Computed values

| crystal | space group | case | method | result |
|---|---|---|---|---|
| Hf2GaC | R-3m | - | HSE06 | density of states within about 0.2 eV of the Fermi level 0.231 states/eV per atom; mean Fermi velocity 7.246 10⁵ m/s |
| AuInPd2 | P4mm | - | HISS+SOC | density of states within about 0.2 eV of the Fermi level 0.263 states/eV per atom |
| Co₂AgSi₂ | P4/mbm, #127 | - | r2SCAN | density of states within about 0.2 eV of the Fermi level 0.300 states/eV per atom |
| Mn₂CoSn | F4̄3m, #216 | +2.4% uniaxial strain along [111], other dimensions held | optB88-vdW | density of states within about 0.2 eV of the Fermi level 1.336 states/eV per atom; mean Fermi velocity 2.078 10⁵ m/s; spin polarisation near the Fermi level -58.03 %; largest spin moment on one atom 3.221 μB |
| HfCuGe | P4/nmm, #129 | - | PBEsol | density of states within about 0.2 eV of the Fermi level 0.336 states/eV per atom; Drude plasma energy (mean over directions) 4.851 eV; Drude plasma energy (in the basal plane) 4.896 eV; Drude plasma energy (along c) 4.758 eV; resistivity times mean free path, ρλ (mean over directions) 13.86 10⁻¹⁶ Ω m²; resistivity times mean free path, ρλ (in the basal plane) 14.09 10⁻¹⁶ Ω m² |
| BaCuAl₆ | P4/mmm, #123 | - | HSE06 | density of states within about 0.2 eV of the Fermi level 0.272 states/eV per atom |
| CuIn₄Sb₄S | R3m, #160 | - | r2SCAN | density of states within about 0.2 eV of the Fermi level 0.502 states/eV per atom |
| BaAuSi₃ | I4mm, #107 | - | HISS+SOC | density of states within about 0.2 eV of the Fermi level 0.172 states/eV per atom |